amorphous InGaZnO4 of low density (4.75 g/cm³), Zn atom (bonded to 4 O; 2.76 Å from the defect) at interstitial H (charge +1; as a hydroxyl; nearest metals Zn at 2.4 Å, In at 2.5 Å, Zn at 2.8 Å, Zn at 2.9 Å and Ga at 3.2 Å) by r2SCAN (remark: such values missed their lab check; a learned potential made the glass; includes a lasting rearrangement of the glass) => quadrupole coupling C_Q of ⁶⁷Zn 23.4 MHz, field-gradient asymmetry η 0.35
amorphous In-Ga-Zn oxide (In:Ga:Zn = 3:1:2), Zn atom (bonded to 4 O at 1.93 to 2.14 Å), defect-free, quenched sample 6 by HSE06 on r2SCAN geometries (remark: such values missed their lab check; a learned potential made the glass) => quadrupole coupling C_Q of ⁶⁷Zn 30.5 MHz
amorphous In-Ga-Zn oxide (In:Ga:Zn = 5:1:3), Zn atom (bonded to 4 O at 1.99 to 2.18 Å), defect-free, quenched sample 3 by r2SCAN (remark: such values missed their lab check; a learned potential made the glass) => quadrupole coupling C_Q of ⁶⁷Zn 36.8 MHz, field-gradient asymmetry η 0.33
amorphous 1:2:1 indium-gallium-zinc oxide, Zn atom (bonded to 3 O at 1.88 to 1.96 Å), quenched structure 3, no defects by HSE06 on r2SCAN geometries (remark: such values missed their lab check; a learned potential made the glass) => quadrupole coupling C_Q of ⁶⁷Zn 50.4 MHz
amorphous 1:3:6 indium-gallium-zinc oxide, Zn atom (bonded to 4 O; 3.63 Å from the defect) at an O vacancy (charge 0; the missing O was bonded to 1 In, 2 Ga and 1 Zn; nearest metals Ga at 1.7 Å, Ga at 1.7 Å, Zn at 1.8 Å, In at 2.7 Å and Ga at 3.2 Å) by HSE06 on r2SCAN geometries (remark: such values missed their lab check; a learned potential made the glass) => quadrupole coupling C_Q of ⁶⁷Zn 34.0 MHz
amorphous gallium-zinc oxide (1:5 Ga:Zn), Zn atom (bonded to 4 O; 3.93 Å from the defect) at an O vacancy holding one H (charge +1; as H on metal; the missing O was bonded to 1 Ga and 2 Zn; nearest metals Ga at 1.9 Å, Zn at 2.0 Å, Zn at 2.6 Å, Zn at 2.8 Å and Zn at 2.9 Å) by HSE06 on r2SCAN geometries (remark: such values missed their lab check; a learned potential made the glass; includes a lasting rearrangement of the glass) => quadrupole coupling C_Q of ⁶⁷Zn 28.0 MHz
amorphous In-Ga-Zn oxide (In:Ga:Zn = 1:1:2), Zn atom (bonded to 4 O; 2.41 Å from the defect) at interstitial H (charge -1; as a hydroxyl; nearest metals Zn at 2.3 Å, Zn at 2.4 Å, In at 2.5 Å, Ga at 2.6 Å and Ga at 2.8 Å) by LAK on r2SCAN geometries (remark: such values missed their lab check; a learned potential made the glass; it may ionize in a larger cell; metals trap two of the electrons, and in HSE06 such forms are almost never as stable as charge +1) => quadrupole coupling C_Q of ⁶⁷Zn 18.6 MHz
amorphous Ga-Zn oxide (Ga:Zn = 1:2), Zn atom (bonded to 4 O; 3.97 Å from the defect) at an O vacancy holding one H (charge -1; as H on metal; the missing O was bonded to 4 Zn; nearest metals Zn at 1.6 Å, Zn at 1.8 Å, Zn at 1.9 Å, Zn at 2.1 Å and Zn at 2.9 Å) by LAK on r2SCAN geometries (remark: such values missed their lab check; a learned potential made the glass; it may ionize in a larger cell; metals trap two of the electrons, and in HSE06 such forms are almost never as stable as charge +1) => quadrupole coupling C_Q of ⁶⁷Zn 22.8 MHz
amorphous indium-zinc oxide (1:1 In:Zn), Zn atom (bonded to 4 O; 3.38 Å from the defect) at an O vacancy holding one H (charge +1; as H on metal; the missing O was bonded to 1 In and 3 Zn; nearest metals Zn at 1.9 Å, In at 1.9 Å, Zn at 2.1 Å, Zn at 2.6 Å and Zn at 3.3 Å) by HSE06 on r2SCAN geometries (remark: such values missed their lab check; a learned potential made the glass) => quadrupole coupling C_Q of ⁶⁷Zn -9.9 MHz
amorphous indium-zinc oxide (1:3 In:Zn), Zn atom (bonded to 4 O at 1.98 to 2.01 Å), quenched structure 4, no defects by r2SCAN with semicore states (remark: such values missed their lab check; a learned potential made the glass) => quadrupole coupling C_Q of ⁶⁷Zn 27.4 MHz
amorphous In-Ga-Zn oxide (In:Ga:Zn = 2:1:2), Zn atom (bonded to 4 O at 1.90 to 2.07 Å), defect-free, quenched sample 4 by r2SCAN with semicore states (remark: such values missed their lab check; a learned potential made the glass) => quadrupole coupling C_Q of ⁶⁷Zn -24.5 MHz
amorphous 1:1:4 indium-gallium-zinc oxide, Zn atom (bonded to 4 O; 3.03 Å from the defect) (the lower in coupling of 2 such) at interstitial H (charge -1; as H on metal; nearest metals Ga at 1.6 Å, Zn at 2.6 Å, Zn at 2.9 Å, Zn at 3.0 Å and Zn at 3.0 Å) by r2SCAN (remark: such values missed their lab check; a learned potential made the glass; usually not the lowest form at this charge) => quadrupole coupling C_Q of ⁶⁷Zn -18.3 MHz, field-gradient asymmetry η 0.33